Calculated properties

Q: What does DFT-r2SCAN give for La$_{2}$Pd$_{4}$Zn$_{5}$ (space group Fmmm, #69) (face: (1 3 3))?
A: The surface energy of the most stable (133) termination is 1.10 J/m2.